{"compound": "MnH2C6O4S", "space_group": "C2/c", "method": "r2SCAN+rVV10", "exfoliation energy [meV/Å²]": 10.8, "exfoliation energy [meV/atom]": 10, "layer ionisation energy [eV]": 4.34, "layer electron affinity [eV]": 2.02}
{"compound": "anatase titanium dioxide", "space_group": "I41/amd", "system": "magnesium-fluorine pair (Mg_Ti–F_O)", "method": "hybrid DFT (HSE06)", "remark": "the host may rearrange around F_O–Mg_Ti(+1)", "binding energy (positive if they attract) (F_O(+1) + Mg_Ti(0) → F_O–Mg_Ti(+1)) [eV]": 0.40}
{"compound": "RuMo2Se4", "space_group": "P-1", "system": "iodine replacing selenium, site 2i at 0.28 0.79 0.78", "method": "hybrid DFT (HSE06)", "transition level above valence band (+1/0) [eV]": 0.88, "transition level below conduction band (+1/0) [eV]": 0.03}
{"compound": "C18H12Lu2O14", "space_group": "P-1", "system": "(110) surface, terminated by half a layer of H2O2, with H, half a layer of H2O2 and 2 C beneath", "method": "r2SCAN+rVV10", "calculated gap at face [eV]": 2.43}
{"compound": "LaV0.125Ti0.875O3", "space_group": "P21/c", "system": "random alloy", "method": "r2SCAN+U", "mean sizes of spin moments in atomic spheres (Ti) [μB]": 0.56, "mean sizes of spin moments in atomic spheres (V) [μB]": 2.04}
{"compound": "CsSO3F (cesium fluorosulfate)", "space_group": "P21/c", "system": "(100) surface, O-terminated, with O and CsS beneath, from the bulk band edges", "method": "DFT (r2SCAN)", "electron affinity [eV]": 1.10}
{"compound": "Nb4CoSi", "space_group": "P4/mcc", "system": "(001) surface, terminated by half a layer of CoSi, with 4 Nb beneath", "method": "DFT (r2SCAN)", "work function [eV]": 4.27}
{"compound": "Ba4GeSiS8", "space_group": "Pmc21", "system": "(110) surface, ending in 2 Ba over S, from the bulk band edges", "method": "hybrid DFT (HSE06)", "ionization energy [eV]": 5.30}
{"compound": "β-FeB", "space_group": "Pnma", "system": "(100) surface, ending in Fe over B", "method": "DFT (r2SCAN)", "mean surface energy [J/m²]": 2.96, "mean tensile surface stress averaged over directions [N/m]": 0.6}
{"compound": "HfCo2Si2", "space_group": "I4/mmm", "system": "(001) surface, Hf-terminated, with Si beneath", "method": "DFT (r2SCAN)", "work function [eV]": 3.04}
{"compound": "YZrAs2", "space_group": "R-3m", "system": "(10-14) surface, YZrAs2-terminated, with YZrAs2 beneath", "method": "DFT (r2SCAN)", "tensile surface stress averaged over directions [N/m]": 1.9}
{"compound": "CoTi4S8", "space_group": "C2/m", "system": "neutral cobalt-site vacancy, Co-rich", "method": "DFT (r2SCAN)", "unrelaxed formation energy [eV]": 0.79, "change of net moment [μB]": -1.2}
{"compound": "Au2O(SeO3)2", "space_group": "Pba2", "system": "hydrogen interstitial defect", "method": "r2SCAN+rVV10 with HSE06 band edges", "zero phonon line (hole capture at charge 0) [eV]": 2.06, "relaxation energy (hole capture at charge 0) [eV]": 0.42, "emission peak if radiative (hole capture at charge 0) [eV]": 1.64, "emission width at 300 K (hole capture at charge 0) [eV]": 0.42}
{"compound": "Y2.167In3.833WO12", "space_group": "R-3", "system": "configurationally random alloy", "method": "DFT (r2SCAN)", "mean nearest neighbour distances (Y–O) [Å]": 2.29, "mean nearest neighbour distances (In–O) [Å]": 2.21}
{"compound": "CaAl2Si2-type BaCd2As2", "space_group": "P-3m1", "system": "(10-12) surface, ending in half a plane of Ba over Cd, from the bulk band edges", "method": "r2SCAN+rVV10", "ionization energy [eV]": 3.35}
{"compound": "alpha-cobalt dicyanamide", "system": "(110) surface, N-terminated, with 2 C beneath", "method": "DFT (r2SCAN)", "outer atoms move out from slab middle (N) [Å]": -0.04}